Crystal, Case, Method, Remark, ¹⁷O quadrupolar coupling constant C_Q [MHz], Asymmetry parameter η of the electric field gradient tensor
amorphous-phase InGaZnO4, "O atom (bonded to 3 In and 1 Ga; 3.16 Å from the defect) at interstitial H (charge +1; as a hydroxyl; nearest metals Ga at 2.5 Å, Ga at 2.6 Å, In at 2.6 Å, Ga at 2.9 Å and Zn at 3.1 Å)", r2SCAN, such values missed their lab check; a learned potential made the glass, 3.61, 0.37